Simulation summary

Within GLLB-SC, rhombohedral ordered Mg0.5Cd0.5Sn0.5Ge0.5O3 (space group R3) ((0001) in-plane biaxial strain of -1.5%) is found to have a theoretical Eg^dir of 3.712 eV.

Within GW (G0W0@PBE), tetragonal perovskite BaTiO3 (+5.4% shear deformation between [110] and [001]) (remark: doubtful: the cells may differ in a second way, such as a distortion that only some of them made, so their differences needn't come from the stated change) is found to have a theoretical Eg^dir of 4.115 eV. Measurements on unstrained BaTiO3 (tetragonal, P4mm) find a smallest direct gap of 3.05 eV (single crystal, 298 K, from k^2 extrapolation, optical absorption edge).

Within HSE06@PBE, monoclinic InGa2N3 (space group Cm) is found to have a theoretical Eg^dir of 1.758 eV.

Within r2SCAN, Ba2ZrPbO6 (space group P4/mmm) is found to have a theoretical Eg^dir of 1.263 eV.

Within HSE06@PBE, rhombohedral Li7TaO6 (space group R3) (+1.5% (0001) biaxial strain, out-of-plane dimension fixed) is found to have a theoretical Eg^dir of 6.470 eV.

A freestanding sheet of HfSnS4 was studied in PW91, where its theoretical Eg^dir equals 0.939 eV.

Within HSE06, Cs2S (space group P63/mmc) is found to have a theoretical Eg^dir of 3.170 eV.

Within HSE06@PBE, trigonal ordered WS1.25Se0.75 (space group P3m1) ((0001) in-plane biaxial strain of -2%) is found to have a theoretical Eg^dir of 2.102 eV.

trigonal HfSiC2 (space group P3m1) (fixed TiSiC2 cell) was studied in LDA, where its theoretical Eg^dir equals 0.775 eV.

Within HSE06@PBE, Mg3ZnO4 (space group Cmmm) (-3% biaxial strain in the (001) plane, other dimensions held) is found to have a theoretical Eg^dir of 5.880 eV.

monoclinic ordered Ge0.5Si2.5N4 (space group Pm) ((001) in-plane biaxial strain of -4.5%) was studied in HSE06@PBE, where its theoretical Eg^dir equals 5.612 eV.

SiC (space group R-3m) was studied in GLLB-SC, where its theoretical Eg^dir equals 2.195 eV. Measurements on SiC (3C, F-43m) find a smallest direct gap of 6.0 eV (298 K).